DFT results

Crystal & Symmetry & Theory & States at the Fermi level per eV per atom of its element (Sr 4d) & States at the Fermi level per eV per atom of its element (Ni 3d) & States at the Fermi level per eV per atom of its element (Cu 3d) & States at the Fermi level per eV per atom of its element (Si 3p) \\
\hline
SrNiCuSi & P-3m1 & r²SCAN & 0.35 & 0.49 & 0.070 & 0.30 \\